Simulation summary

GGA-PBEsol gives BST 50/50 (BaSrTi2O6) (Imm2) (+1.2% uniaxial strain along [100]) a longest Ti bond length in the first coordination shell of 2.107 Å and a mean lateral strain ε_lat of -0.200 %. GGA-PBE predicts that Y11Co4Bi9 (Cmmm) has a unit cell dimension a of 14.09 Å, a unit-cell edge length b of 21.43 Å and a cell length c of 4.085 Å. PBE0 gives Li2ZnOSe (P4/mmm) (-1.2% uniaxial strain along [100]) a calculated band gap of 1.8 eV. DFT-LDA gives YScN2 (Cm) a ΔE vs. C2/m order of -14.01 meV/atom. DFT-LDA gives Ni4AuCuSn2 (R-3m) (-0.75% uniaxial strain along [11-20]) a calculated band gap of 0.0 eV. PBE+D3(BJ) gives Ta2W2S5Se3 (Cm) an average DOS within approximately ±0.4 eV of the Fermi level of 0.407 states/eV per atom. mBJ predicts that Mn2HfTiO6 (R3) has a calculated lowest direct band-gap energy E_dir of 2.411 eV. GGA-PBEsol predicts that B3PAsSb (Cm) has a ΔEf of 0.0 eV atom⁻¹. GGA-PBEsol predicts that SrRuO3 (I4/mcm) has a unit cell dimension a of 5.483 Å, a cell length c of 7.912 Å, a crystal density of 6.610 g/cm^3 and an average nearest-neighbor distance of 2.085 Å. Measurements on SrRuO3 (orthorhombic, Pnma) find a density of 6.484 g/cm³. PET-OMAD-S+D3(BJ) (machine-learned potential) predicts that PbSi7C8 (Pm) has a G_VRH of 138.4 GPa, a VRH-averaged elastic modulus E of 337.6 GPa, a νH of 0.220, an isotropic aggregate VP of 9.031 km s⁻¹, a transverse wave speed cT in a polycrystalline solid of 5.412 km s⁻¹ and a ΘD (elastic) of 802.0 K. GGA-PBE gives La5Ni6Al9 (R-3m) a total magnetic moment per atom of 0.0 μ_B/atom. GGA-PBE predicts that t-hafnium(IV) oxide (+0.5% uniaxial strain along [001]) has a lowest zone-center optical phonon frequency (negative if imaginary) of 36.26 cm⁻¹ and a mean high-frequency relative permittivity of 5.013. Measurements on unstrained HfO2 (phase not stated) find an electronic permittivity of 4 (refractive index squared). GFN1-xTB (tight binding) predicts that a 2D sheet of niobium(IV) sulfide (NbS2) (-1.5% uniaxial strain in its plane, at right angles to a shortest lattice vector) has an average DOS within approximately ±0.2 eV of the Fermi level of 1.456 states/eV per atom, an energy relative to the unstrained structure of 0.909 meV/atom and a uniaxial stress (tension positive) of -0.734 N/m. HSE06@PBE predicts that Mg3GeO4 (Cmmm) has a calculated band gap of 2.8 eV. PBE0 predicts that WMoSTe3 (P3m1) (+1.2% shear strain between [11-20] and [0001]) has a calculated band gap of 1.5 eV. HSE06@PBE predicts that AlB4N4P (Cm) (at 2.5 GPa) has a calculated lowest direct band-gap energy E_dir of 2.183 eV. HSE gives stannite-type copper cadmium tin selenide a calculated band gap of 0.6 eV. In experiments on it, the band gap is 0.94 eV (stannite, 300 K, direct, average or recommended value). SevenNet-0 (machine-learned potential) predicts that AuGaAl (F-43m) (+4.5% biaxial strain in the (001) plane) has an energy relative to the unstrained structure of 10.55 meV/atom and an average in-plane normal stress (+ tensile, − compressive) of 2.318 GPa. SevenNet-l3i5 (machine-learned potential) gives Ba2PrSbO6 (Fm-3m) an atomic volume of 17 Å³/atom. r²SCAN gives Ga3Ni2 (P-3m1) (on the lattice of Al3Ni2) a calculated band gap of 0.0 eV. WC gives Ge3Hf3N8 (R-3m) a calculated band gap of 0.0 eV. PBE+D3(BJ) predicts that WMoTe4 (Pmn21) has a longest Mo bond length in the first coordination shell of 2.857 Å. GGA-PBE predicts that BaSrZr2O6 (P4/mmm) has an atomic volume of 15 Å³/atom. GGA-PBEsol gives InAlO3 (R32) (+2.25% uniaxial strain along [1-100]) a mean lateral strain ε_lat of -0.709 %.